| crystal | space group | case | method | remark | result |
|---|---|---|---|---|---|
| alpha-MnMoO4-type VCrO4 | - | at 300 K | r²SCAN+U | - | median mean free path of heat carriers 69 nm; median v_g of heat-carrying phonons 3.7 km/s; thermal-conductivity-weighted median phonon lifetime 16 ps |
| claudetite II (As2O3) | - | positive charge carriers (holes) | r²SCAN+SOC | - | Seebeck coefficient at 900 K and a carrier concentration of 1e+18 cm⁻³ 706 uV/K; Seebeck coefficient at 900 K and a carrier concentration of 1e+19 cm⁻³ 508 uV/K; Seebeck coefficient at 900 K and a carrier concentration of 1e+20 cm⁻³ 312 uV/K; Seebeck coefficient at 900 K and a carrier concentration of 1e+21 cm⁻³ 129 uV/K |
| KMoO6P | Fddd | - | DFT-HSE06 | - | ion-clamped dielectric constant 2.83; real part of the refractive index 1.68; refractive index anisotropy (Δn) 0.100; R (below E_g) 0.065; electronic polarisability 12.1 Å³ per formula unit |
| ZnCdS2 | Pmc2_1 | positive charge carriers (holes) | HSE06+SOC | - | Seebeck coefficient at 900 K and a carrier concentration of 1e+18 cm⁻³ 713 uV/K; Seebeck coefficient at 900 K and a carrier concentration of 1e+19 cm⁻³ 515 uV/K; Seebeck coefficient at 900 K and a carrier concentration of 1e+20 cm⁻³ 323 uV/K; Seebeck coefficient at 900 K and a carrier concentration of 1e+21 cm⁻³ 154 uV/K |
| MgLa2O2Se2 | P-4m2 | - | DFT-r2SCAN | signs depend on the cell's orientation | piezoelectric coefficient e15 0.30 C/m²; piezoelectric coefficient e31 0.14 C/m² |
| MgAs2Te4 | R-3m | - | r²SCAN+rVV10 | without LO-TO splitting | highest phonon wavenumber at q = 0 (without LO–TO splitting) 240 cm-1 |
| fergusonite NbLaO4 | C2/c | at 300 K | DFT-r2SCAN | - | 50% thermal conductivity accumulation frequency 74 cm-1; 90% thermal conductivity accumulation frequency 350 cm-1 |
| alpha-Bi2O2(SeO3) | Aem2 | - | r²SCAN+rVV10 | - | mean on-site force constant Φ_ii of Bi 200 N/m; mean on-site force constant Φ_ii of Se 529 N/m; mean on-site force constant Φ_ii of O 180 N/m |
| CuLuO2 | R-3m | positive charge carriers (holes) | HSE06+SOC | - | Seebeck coefficient at 600 K and a carrier concentration of 1e+18 cm⁻³ 840 uV/K; Seebeck coefficient at 600 K and a carrier concentration of 1e+19 cm⁻³ 641 uV/K; Seebeck coefficient at 600 K and a carrier concentration of 1e+20 cm⁻³ 443 uV/K; Seebeck coefficient at 600 K and a carrier concentration of 1e+21 cm⁻³ 246 uV/K |
| r-BN | - | positive charge carriers (holes) | r²SCAN+SOC | - | Seebeck coefficient at 900 K and a carrier concentration of 1e+18 cm⁻³ 798 uV/K; Seebeck coefficient at 900 K and a carrier concentration of 1e+19 cm⁻³ 600 uV/K; Seebeck coefficient at 900 K and a carrier concentration of 1e+20 cm⁻³ 402 uV/K; Seebeck coefficient at 900 K and a carrier concentration of 1e+21 cm⁻³ 205 uV/K |
| AlSc2F9 | P-3m1 | - | DFT-r2SCAN | without LO-TO splitting | highest phonon wavenumber at q = 0 (without LO–TO splitting) 698 cm-1 |
| Al3ScN4 | Cm | conduction-band electrons | r²SCAN+SOC | - | Seebeck coefficient at 900 K and a carrier concentration of 1e+18 cm⁻³ -681 uV/K; Seebeck coefficient at 900 K and a carrier concentration of 1e+19 cm⁻³ -486 uV/K; Seebeck coefficient at 900 K and a carrier concentration of 1e+20 cm⁻³ -306 uV/K; Seebeck coefficient at 900 K and a carrier concentration of 1e+21 cm⁻³ -164 uV/K |